First-principles data

Compound & Space group & Method & Remark & Computed band gap [eV] \\
\hline
Mn2Fe3Pt2Ni3 & P4mm & hybrid DFT (HSE06) & not the ground state & 0.0 \\